Calculated properties

(1 1 0)-oriented orthorhombic Cu<sub>4</sub>NbTi surface in Amm2, 7.7 Å thin film; r²SCAN; work function: 3.80 eV